DFT results

orthorhombic Hf₃Ti₃In₂ [No. 21] / r2SCAN+D3(BJ)-ATM (remark: doubtful: the average over energy may be far from the value at the Fermi level itself, and can even change the other way) / D(E) averaged from about 0.4 eV below to about 0.4 eV above EF: 0.891 states/eV per atom
triclinic MgSc₂SeS₂Te [No. 1] / r²SCAN (remark: doubtful: two programs disagree under PBEsol) / directionally averaged hole effective mass (harmonic mean): 2.391 m_e
Zn9Li [P4/mmm] / SOGGA / D(E) averaged from about 0.2 eV below to about 0.2 eV above EF: 0.297 states/eV per atom
scheelite zirconium germanate / GGA-PBEsol / elastic modulus C44: 74.63 GPa / ν_VRH: 0.320 / polycrystalline longitudinal sound velocity: 7.553 km/s / transverse acoustic velocity vT in polycrystalline form: 3.886 km/s / Debye temperature derived from elastic moduli: 593.5 K
tetragonal Fr₂CsBiH₂F₄ [No. 139] / r²SCAN / me*: 1.07 m_e
MoWSe6 [P4/n] / r²SCAN / volume: 29.9 A^3/atom
Pb3Sn3Se2Te4 [C2/m] / HSE / calculated energy band gap: 0.46 eV
tetragonal Ir₂InCd [No. 123] / GGA-PBEsol / K0: 196 GPa
orthorhombic TiNiAl₂ [No. 63] / GGA-PBEsol (remark: without LO-TO splitting) / highest Γ-point phonon frequency: 416 cm⁻¹
tetragonal SrCa₂Au [No. 99] / LDA / enthalpy of formation: -0.42 eV/atom
cubic SnPtGe [No. 216] / PET-OMat-S (machine-learned potential) / frequency of the lowest Γ-point optical mode (negative values denote imaginary frequencies): 124.5 cm⁻¹
trigonal Si₁₁C [No. 156] / r²SCAN / frequency of the lowest Γ-point optical mode (negative values denote imaginary frequencies): 72.61 cm⁻¹